DFT results

HSE06 gives the vacancy–Al complex (V(N)–Al(Si)) in beta-silicon nitride (charge +1, spin 1/2, on the N site with 3 Si at a mean 1.73 Å, about Cs symmetry, nucleus: Si with 4 N at 1.72 to 1.76 Å, 2.97 Å from the atom with the most spin, mean of 2 alike) (remark: this charge is never the stable one; the isotropic part lacks core polarization) an isotropic hyperfine constant a(²⁹Si) of -6.88 MHz and a b(²⁹Si) (A∥ = a + 2b) of -0.46 MHz.
HSE06 on r2SCAN geometries gives an O atom (bonded to 2 In and 1 Zn; to 3 In and 1 Zn without the defect; 1.66 Å from the defect) at interstitial H (charge -1; as a hydroxyl; nearest metals In at 2.5 Å, Zn at 2.6 Å, In at 2.7 Å, In at 2.9 Å and In at 2.9 Å) in amorphous In-Zn oxide (In:Zn = 2:1) (remark: such values missed their lab check; a learned potential made the glass; it may ionize in a larger cell; metals trap two of the electrons, and in HSE06 such forms are almost never as stable as charge +1; includes a lasting rearrangement of the glass) a C_Q (e²qQ/h) of ¹⁷O of -4.35 MHz.
rev-vdW-DF2 predicts that scission of surface-bound CNH into surface-bound NH and a carbon adatom on the Hf/N termination of HfN(100) (remark: this method missed its lab check; the program warned about an electronic state; the barrier may be too low, as DFT didn't follow the whole path) has an activation energy from the adsorbed reactant of 1.34 eV.
r²SCAN gives a free-standing 1.82 nm thick (110) film of NiAl (Pm-3m) (9 atomic layers, with 8.6 N atoms/nm² adsorbed in an ordered layer on the top face) (remark: this method missed its lab check on elements' work functions; the adsorbed layer is unstable against desorbing as molecules) a mean work function φ (upper and lower surfaces) of 5.36 eV.
transition-state theory on rev-vdW-DF2//r2SCAN+rVV10 gives the reaction MoO2Cl2 → MoO2Cl* + Cl* at a full inhibitor layer of acetic acid (bound by AcOH → C2H3O2* + ½ H2; 7.6 per nm²) on clean Ru(0001) (1.57 nm² cell, gas at 10 Pa) (remark: not checked against measurements; the adsorbed precursor is ionized, so this holds only at about one per cell; the inhibitors move aside, over an unknown barrier; with estimated vibrations) an Arrhenius activation energy of the reaction from the adsorbed state at 400 °C of 1.70 eV, a log10(k/s⁻¹) from the adsorbed state at 400 °C of -0.4 and a log10 of the forward turnover frequency in s⁻¹ at 400 °C, neglecting the reverse reaction of -9.0.
r²SCAN predicts that a single-layer NbOI2 sheet with the NbOI2-type lattice (at +2% biaxial strain, relaxed from a polar start) (remark: not checked against measurements) has a lattice constant along the metal-oxygen chain axis of 3.994 Å, a lattice constant along the halogen-bridged axis of 7.701 Å, an out-of-plane distance Δz between the two surface atomic planes of 4.54 Å, a metal dimerization (long minus short metal-metal distance across the halogen bridges) of 1.299 Å, a 2D in-plane polarisation of 181 pC/m and a cation effective charge over the full polar displacement of 8.6 e.
r2SCAN+rVV10 gives zirconium-doped wurtzite Al0.75Sc0.25N (6.25% of the cation sites) with 2.08% compensating cation vacancies (stress-free, one quasi-random Al32Sc12Zr3N48 cell) (remark: not checked against measurements) a unit-cell dimension a of 3.276 Å and a lattice parameter c of 4.933 Å.
r2SCAN+rVV10 predicts that the band of the N-H stretch of NH bonded to Al and Hf (one mode per cell) at the reacting site after the step N-H* + Hf(NMe2)4 → N-Hf(NMe2)3* + HNMe2 on AlN(10-10) with NH2 and H coadsorbed one per site on all first-layer Al and N atoms respectively (0.9 nm² cell) (remark: noisy force constants; the product may have lower forms) has a Cartesian interatomic force constant along the bond of 38.2 eV/Å².
TASK on r2SCAN+rVV10 geometries gives a shorted MIM capacitor with a wurtzite Al0.67Sc0.33N(0001) dielectric and Pt(111) electrodes (8 cation planes thick, ordered alloy with zigzag chains of the rarer cation, fcc Pt strained to fit the film, abrupt single-domain model, with 1/3 N removed for each outermost cation at its top interface, polarized toward the top interface) (remark: the same calculation in HSE06 missed its lab check) a conduction-band offset from the electrode Fermi level (P away from the interface) of 2.12 eV, an electron Schottky barrier height with polarization pointing toward the interface of 0.61 eV, a p-type Schottky barrier with polarisation pointing away from the interface of 1.46 eV and a Schottky barrier for holes ΦBp (P toward the contact) of 2.97 eV.
a collision-limit estimate on r2SCAN-D4//PBE0-D3(BJ) with Lindemann falloff gives the gas-phase reaction NiCp2 → NiCp + Cp (remark: not checked against measurements) a log10 of the upper limit to the rate constant in s⁻¹ at 300 °C in 100 Pa of N2 of -13.5.
ωB97M-V//ωB97X-D3(BJ) gives the reaction GaS⁺(g) → Ga(g) + S⁺(g) (remark: not checked against measurements) a reaction energy for dissociation at 0 K of 5.05 eV.
harmonic transition-state theory on optB88-vdW//rev-vdW-DF2 gives the surface step CH2C* + O* → CHC* + OH* on the (211) face of rhodium (remark: the same calculation in rev-vdW-DF2 missed its lab check on barriers) a log10 of the site-normalized forward rate constant in s⁻¹ at unit coverages, 200 °C of 1.2, a log10 of the site-normalized forward rate constant in s⁻¹ at unit coverages, 300 °C of 3.2, a log10 of the site-normalized forward rate constant in s⁻¹ at unit coverages, 400 °C of 4.6 and a log10 kb (s⁻¹ per site, unit coverages) at 300 °C of -1.7.
r2SCAN on r2SCAN+rVV10 geometries predicts that a surface Ti atom (bonded to 5 N, and to 2 C of the adsorbate; 0.1 Å below the adsorbate-free surface's top heavy atom) beside intact adsorbed benzaldehyde on bare, unpassivated (100) TiN (coverage 0.86 per nm²) has a Ti Bader charge (ground state) of 1.84 e and a final-state Bader charge of Ti, including the core-hole charge of 1.47 e.
r2SCAN+rVV10 gives a Pca2_1 HfO2 (111) slab in vacuum (5 cation layers) (polar axis c, with 1 × (F⁻ added on the positive face and H⁺ added on the negative face) per 45 Å² cell) (remark: the same calculation in HSE06 missed its lab check; sensitive to the arrangement of H; the k-mesh can miss a band edge) an E_vac − E_VBM(bulk) at the positive polar surface of 7.94 eV and an ionisation potential from the bulk valence band maximum at the negatively polarised face of 6.52 eV.
r2SCAN + T-matrix and Boltzmann transport gives H at an interstitial site in zinc-blende GeSi (ordered model, charge -1, no free-carrier scattering) (remark: this method missed its lab check on dopants that give free carriers; the real, disordered material conducts heat much less well) a defect concentration giving ΔκL/κL,0 = −10% at room temperature of 1.5e+19 cm^-3 and a defect concentration giving ΔκL/κL,0 = −50% at room temperature of 2.1e+20 cm^-3.
ωB97M-V//ωB97X-D3(BJ) gives the gas-phase ion-pair formation e⁻ + Co(CO)(NO)(OH2) → Co(NO)(OH2)⁻ (as loosely held pieces) + CO⁺ + e⁻ (remark: not checked against measurements; unsure, as CCSD(T) disagrees; spin-contaminated) a reaction threshold energy from thermochemistry at 0 K of 14.85 eV.
r2SCAN+rVV10 predicts that an N atom (bonded to 2 C and Hf; one of 4 alike) of gaseous tetrakis(dimethylamido)hafnium (Hf(NMe2)4) (isolated molecule) has a smallest bond length d(N–C) of 1.44 Å, a longest N–C bond of 1.45 Å and a r(N-Hf) of 2.03 Å.
rev-vdW-DF2//r2SCAN+rVV10 gives RuCpEt(CO)2 adsorbed on Si(100)-(2×1), with one H on each dimer atom (coverage 0.85 per nm², intact) (remark: not checked against measurements) an electronic adsorption energy ΔE_ads, exothermic negative of -0.49 eV.
r2SCAN+rVV10 gives one He atom in ZrSiO4 with an amorphous structure (at one cell's lowest site, centred 2.86 Å from the nearest atom of the undisturbed glass, closest contact He to O 2.87 Å) (remark: not checked against measurements; a learned potential made the glass) a ΔE_sol (free gas → dissolved state, negative if exothermic) of -0.04 eV and a zero-point vibrational energy (ZPVE) correction to the solution energy of 0.02 eV.
LAK on r2SCAN geometries predicts that a Ga atom (bonded to 4 O at 1.81 to 1.86 Å) in glassy InGaZnO4 (defect-free, quenched sample 7) (remark: such values missed their lab check; a learned potential made the glass) has a ⁷¹Ga quadrupole coupling C_Q (eQV_zz/h) of -12.5 MHz.
ωB97M(2) with measured sublimation enthalpies gives the reaction of IrH(PF3)4(g) with 9/2 O3(g) to give Ir(s), 4 POF3(g), 9/2 O2(g) and 1/2 H2O(g) (remark: the same calculation in ωB97M-V missed its lab check) an enthalpy of reaction at 298 K of -18.32 eV.
r2SCAN+rVV10 predicts that the reaction Mo(C6H6)2 → Mo(C6H6)* + C6H6 on Cu2O(100) with bridging OH at an areal density of 5.6/nm², standing in for copper's native oxide (1.43 nm² cell) (remark: an unconfirmed saddle; its electronic state is in doubt) has a lower bound for the imaginary normal-mode frequency of the first-order saddle point of 203 cm-1.
ωB97M-V/SMD//B3LYP-D4 with no outer waters and a literature proton hydration energy predicts that the aqueous half-reaction [VOF2(OH)(H2O)2] + e⁻ ⇌ [VOF2(OH)(H2O)]⁻ + H2O (remark: this method missed its lab check; the method's mean absolute error on like measurements is 0.49 V) has a standard reduction potential vs. SHE of 1.02 V.
RPBE//rev-vdW-DF2 gives the reaction Si2H6* → 2 SiH3* on Ni/Si-terminated NiSi(111) (remark: the reactant is unbound in this method, so this means little) an activation energy from the adsorbed reactant of 0.62 eV.
HSE06 predicts that Mg/Ti co-substituted wurtzite GaN with cation-site fractions of 25% Mg and 25% Ti (stress-free, one quasi-random Ga24Mg12Ti12N48 cell) (remark: not checked against measurements) has an ε⊥^S (static, E ⊥ c) of 10.74 and a low-frequency dielectric constant for E ∥ c, clamped cell of 12.51.
r2SCAN+rVV10 predicts that the band of the bend of OH bonded to three In (the lower in wavenumber of 2 such; 3 modes per cell) on In2O3(111) (bixbyite, hydroxylated, 3.4 bridging OH/nm²) (1.8 nm² cell) (remark: not checked against measurements) has a surface-normal component of the infrared intensity per cell of 6.1 km/mol.
rev-vdW-DF2 predicts that an atomic C adlayer on the Mo/Si-terminated (110) surface of tetragonal MoSi2 (1.25 nm² cell) (remark: the surface itself rearranges; lies above a mixture of thinner and denser layers in rev-vdW-DF2; may be far too high, as forms that rebuild the surface were set aside) has a surface work function at 8.0 adsorbates/nm² of 5.13 eV and a q_Bader per adsorbate (average, 8.0 nm⁻²) of -1.97 e.
r2SCAN+rVV10 gives orthorhombic antipolar HfO2 (space group No. 61, Pbca) containing cerium on 6.25% of its cation sites (clamped to the polar phase's (111) plane at +1% biaxial strain, in its own lowest orientation, one quasi-random Hf30Ce2O64 cell) an ECN of Ce of 6.8, an average bond distance of Ce to its bonded neighbors of 2.271 Å, an ECN of Hf of 6.8, an average bond distance of Hf to its bonded neighbors of 2.145 Å, an ECN of O of 3.4 and an average bond distance of O to its bonded neighbors of 2.149 Å.
PBE0-D3(BJ) gives the gas-phase reaction SeI2 + NH3 → SeI(NH2) + HI (remark: not checked against measurements; the saddle lies below the separated products; the barrier from the reactants' complex may be much higher) a one-step enthalpic barrier at 298 K, measured from the isolated reactants of 56.3 kJ/mol and an entropic term ΔS‡ of the one-step barrier at 298 K and 1 bar, measured from separated reactants of -149 J/(mol K).
HSE06 (partly with r2SCAN force constants) + T-matrix and Boltzmann transport gives Sc incorporated on the Mg sublattice in magnesium oxide (charge +1, no free-carrier scattering, 1e20 defects/cm³) (remark: the same calculation in r2SCAN missed its lab check on dopants that give free carriers; the defect's scattering is probably a little low) a κ_lat(200 K) of 78.0 W m⁻¹ K⁻¹, a κ_lat(400 K) of 36.3 W m⁻¹ K⁻¹ and a κ_lat(600 K) of 23.0 W m⁻¹ K⁻¹.
PBEsol on r2SCAN geometries gives Au on W's site in amorphous WN (mean over sites) (remark: not checked against measurements; a learned potential made the glass; some hops differ from the host atom's; only 2 sites gave a value; sites were chosen for an easy hop of the host's atom) an E_bind to an adjacent W vacancy (> 0 for attraction) of -0.41 eV.
PBEsol on rescaled r2SCAN geometries predicts that a neutral N vacancy in NbN (P-6m2) (removed N referred to the pure element) (remark: not checked against measurements) has an E_form of 4.67 eV.